DFT results

PBEsol with a finer k-mesh on r2SCAN+rVV10 geometries predicts that a shorted thin-film capacitor of wurtzite-structured AlN(0001) with Al-terminated CoAl(001) as top and bottom electrodes (8 cation planes in the film, lattice mismatch taken up by straining the CsCl-type CoAl, sharp-interface monodomain model) (remark: the same calculation in r2SCAN+rVV10 missed its lab check; includes any change in the interface's bonding) has a change in the interfacial barrier E_C − E_F on ferroelectric switching (P away from minus toward the electrode) of -1.00 eV.
optB88-vdW//rev-vdW-DF2 gives the reaction WF3* → WF2* + F* on W(110) (remark: this method puts whole depositions too far uphill) a ΔE_rxn (species adsorbed separately) of -0.03 eV.
PBE0-D3(BJ)/SMD//B3LYP-D4 with no outer waters predicts that the reaction [Ge(OH)4] + C4H6O6 ⇌ [Ge(C4H4O6)(OH)2(H2O)] + H2O in aqueous solution (ligand, in any protonation state: L-tartrate) (remark: not checked against measurements, and ωB97M-V/SMD's mean absolute error on binding constants is 8.1 log units) has a logarithm of the equilibrium constant (log_10 K) at 25 °C of -0.7.
LAK ΔSCF on r2SCAN geometries predicts that a Mo atom (bonded to 1 O at 2.21 Å, 8 Mo at 2.53 to 3.30 Å and 1 Al at 2.78 Å; 2.0 Å from the defect's centre; in the electrode's outer plane) at an O vacancy (1.2 Å outside the electrode's outer plane) in a stack of amorphous Al2O3 between Mo(110) electrodes with 6.2 more O per nm² (remark: atoms' shifts narrowly missed their lab check; one small model of the interface; the stack has a lower, rebuilt form) has a Mo 3d binding energy shift with respect to the same atom without the defect of -0.27 eV.
DFT-PBEsol predicts that a single W adatom at an A step (with a square microfacet) of Ru(0001) (remark: the same calculation in r2SCAN+rVV10 missed its lab check on metal adatoms; one such structure, met by chance) has an adsorption energy from the free atom, once it has entered or rearranged the surface of -8.918 eV.
PBEsol + harmonic transition-state theory on rescaled r2SCAN geometries and vibrations predicts that B hopping between interstitial positions in cubic TiN in Fm-3m (remark: not checked against measurements; most of the impurity would be trapped at vacancies, so a measured diffusivity would be lower) has a log10 diffusivity (m²/s, T = 100 °C) of -24.2, a log10 diffusivity (m²/s, T = 400 °C) of -16.4, a log10 diffusivity (m²/s, T = 800 °C) of -12.9, an effective activation energy of diffusivity, −k_B d(ln D)/d(1/T), at 400 °C of 1.28 eV and a log10 D_0 (D_0 in m²/s, T = 400 °C) of -6.8.
DFT (r2SCAN) gives an Al atom (bonded to 4 O at 1.72 to 1.92 Å; 2.7 Å from the defect's centre; 5.3 Å into the amorphous Al2O3 from the electrode's outer plane) at an O vacancy (3.8 Å into the amorphous Al2O3 from the electrode's outer plane) in a stack of TiN(001)/a-Al2O3/TiN(001) (+5.2 O/nm²) (remark: one small model of the interface; the stack has a lower, rebuilt form) a Bader charge on Al in the ground state of 2.56 e and an on-site electron population difference, core-hole state minus ground state, in bands within ~1 eV of E_F of 0.04.
HSE06-D3(BJ)//r2SCAN+rVV10 predicts that the ligand transfer F* + AlCl(CH3)2 → Cl* + AlF(CH3)2, which hands Cl to a top Si atom (originally bonded to 3 O and 1 F) on α-cristobalite SiO2(101) with an F coverage of 4.9 nm⁻² (1.63 nm² surface cell) (remark: r2SCAN+rVV10 missed its lab check on barriers; a higher saddle may lie on the way; the by-product is still bonded; the saddle covers only part of the step) has a barrier for the reverse step, starting from the adsorbed products of 0.15 eV.
RPBE ΔSCF on r2SCAN+rVV10 geometries predicts that a surface Al atom (bonded to 6 Ru and 3 Al, and to S of the adsorbate; 0.2 Å below the adsorbate-free surface's top heavy atom) beside intact adsorbed thiophene on pristine RuAl (110) facet (adsorbate coverage of 1.00 per nm²) (remark: its lab check passed, but had no case like this; at best metastable, as a reacted form is lower) has an Al 2p3/2 binding energy shift relative to the substrate peak of 0.60 eV.
r2SCAN-D4//ωB97X-D3(BJ) gives gaseous RuMeF2⁺ (quintet, cation of: difluoro(methyl)ruthenium) (remark: the singlet is spin-contaminated, so the true gap may differ much; a ground state's spin is unsure) an E_el(S = 0) − E_el(S = 2) of 0.53 eV.
transition-state theory on r2SCAN+rVV10 predicts that the reaction HfCl4 → HfCl3* + Cl* at a full inhibitor layer of (dimethylamino)dimethyl(octyl)silane (bound by SiMe2(nOct)(NMe2) → SiC12H28N* + ½ H2; 1.3 per nm²) on bare (111) face of copper (1.48 nm² slab cell, gas phase at 10 Pa) (remark: not checked against measurements; from a constrained structure, not a true saddle; the inhibitors move aside, over an unknown barrier; the top may be a constrained point on the way into the layer; with estimated vibrations) has an Arrhenius E_a of the reaction from the adsorbed state at 250 °C of 0.62 eV, a log10 of the attempt frequency for reaction from the adsorbed state in s⁻¹ at 250 °C of 12.1, a log10[k(250 °C)/s⁻¹] for the adsorbed precursor state reacting of 6.1, a log10 of the back-reaction rate constant in s⁻¹ at 250 °C of 1.3 and a log₁₀ of the forward reaction rate per surface site (s⁻¹) at 250 °C, back reaction ignored of -3.2.
rev-vdW-DF2 predicts that an ordered monolayer of the alkyne C10H18 (R-C≡CH → RCC* + ½ H2, R = octyl) on Mo(110) (clean surface) (3.58 molecules/nm², 1 per cell) (remark: this kind of calculation missed its lab check; such changes were mostly too negative) has a work function shift ΔΦ on coating of -0.88 eV.
DFT (r2SCAN) gives an O atom (bonded to 3 Zn; 3.75 Å from the defect) at interstitial H (charge +1; as a hydroxyl; nearest metals Zn at 2.4 Å, Zn at 2.6 Å, Zn at 2.6 Å, Zn at 2.6 Å and Zn at 2.7 Å) in amorphous Ga-Zn-O with Ga:Zn = 1:5 (remark: such values missed their lab check; a learned potential made the glass) a ¹⁷O quadrupolar coupling constant C_Q of 5.00 MHz and a η (EFG) of 0.55.
DFT (r2SCAN) predicts that H trapped at a vacancy in Pt in Fm-3m (remark: not checked against measurements; run without spin, though r2SCAN would give the crystal moments) has a log₁₀(N_vac/N_host) for a trapped H fraction of 0.5 at T = 100 °C of -7.8, a log₁₀(N_vac/N_host) for a trapped H fraction of 0.5 at T = 400 °C of -4.3 and a log₁₀(N_vac/N_host) for a trapped H fraction of 0.5 at T = 800 °C of -2.6.
ωB97M-V//ωB97X-D3(BJ) predicts that gaseous BMe2(NH2) (name: aminodimethylborane) has a N 2p character of the orbital vacated on vertical ionization of 78 %, a B 2p character of the orbital vacated on vertical ionization of 9 %, a C 2p character of the orbital vacated on vertical ionization of 6 %, a H 1s character of the orbital vacated on vertical ionization of 6 % and an RMS radius of the vertically ionized orbital of 1.4 Å.
ωB97X-D3(BJ) predicts that gaseous Hf(CH3O)3(CH3) has a μ_tot of 1.91 D.